formula & symmetry & case & functional & remark & surface energy per unit area [J m-2] \\
\hline
orthorhombic SrO3(100) slab & Aea2 & - & DFT (r2SCAN) & - & 0.55 \\
RbSH & I4/m & (121) surface & r²SCAN+rVV10 & - & 0.28 \\
cubic Ta3MnPt12(211) slab & Im-3m & - & DFT (r2SCAN) & - & 2.11 \\
Sr6In2O & Fm-3m & (100) surface & DFT (r2SCAN) & - & 0.51 \\
hexagonal Sr2Pd12Ga7(11-21) slab & P-6 & - & DFT (r2SCAN) & - & 1.23 \\
Dy2Au3Ga5 & Cmc21 & (010) surface & DFT (r2SCAN) & - & 0.99 \\
tetragonal La16CuSi11(211) slab & P-4 & - & DFT (r2SCAN) & - & 0.95 \\
monoclinic As2TeSe2(010) slab & P21/c & - & r²SCAN+rVV10 & - & 0.18 \\
trigonal In5As3Se3(10-10) slab & P31m & - & DFT (r2SCAN) & - & 0.46 \\
hexagonal BaPd3Au2(11-21) slab & P6/mmm & - & DFT (r2SCAN) & - & 1.11 \\
CuPt-ordered InGaP2(10-11) slab & - & - & DFT (r2SCAN) & may be polar & 0.93 \\
orthorhombic Zn2InPN4(120) slab & Pmn21 & - & DFT (r2SCAN) & - & 1.42 \\
cubic Ba4Pd3(100) slab & I-43d & - & DFT (r2SCAN) & perhaps lowered by a distortion & 0.51 \\
CuBe & Pm-3m & (110) surface & DFT (r2SCAN) & - & 1.96 \\
Cu3Au4 & I4/mmm & (107) surface & RPBE & - & 0.71 \\
Y2MoO6 & C2/c & (110) surface & DFT (r2SCAN) & - & 0.90 \\
orthorhombic Ca3Cu4(041) slab & Cmcm & - & DFT (r2SCAN) & - & 0.76 \\
MnP-type platinum monogermanide(011) slab & Pnma & - & r²SCAN+rVV10 & - & 1.25 \\
trigonal Ag3In2(11-21) slab & P-3m1 & - & DFT (r2SCAN) & perhaps lowered by a distortion & 0.47 \\
antiperovskite Ce3AlN(111) slab & - & - & DFT (r2SCAN) & - & 1.17 \\
cubic SmGa(100) slab & Fm-3m & - & DFT (r2SCAN) & - & 0.82 \\
rhombohedral Cs3Tb2Br9(12-32) slab & R-3c & - & r²SCAN+rVV10 & perhaps lowered by a distortion & 0.20 \\
Tl2ErCl5 & Pnma & (211) surface & r²SCAN+rVV10 & - & 0.32 \\
monoclinic Ge3TeS2(001) slab & C2/m & - & r²SCAN+rVV10 & - & 0.13 \\
cubic NaBC4N4 (sodium tetracyanidoborate) & Fd-3m & (111) slab & DFT (r2SCAN) & - & 0.13 \\
triclinic Bi3Ni4ScO12(01-1) slab & P1 & - & r²SCAN+U+rVV10 & may be polar & 1.27 \\
Ba8HfTi7O24 & I4mm & (101) surface & DFT (r2SCAN) & - & 1.30 \\
monoclinic Rb3GdBr6(110) slab & C2 & - & r²SCAN+rVV10 & - & 0.18 \\
TaTe4 & P4/mcc & (211) surface & DFT (PBEsol) & - & 0.28 \\
Ti2IrGa3 & P63/mmc & (20-21) surface & DFT (r2SCAN) & - & 1.47 \\
Ni13Ga9 & C2/m & (20-1) surface, no spin & DFT (r2SCAN) & - & 1.95 \\
cubic TaGe(210) slab & P213 & - & DFT (PBEsol) & - & 2.26 \\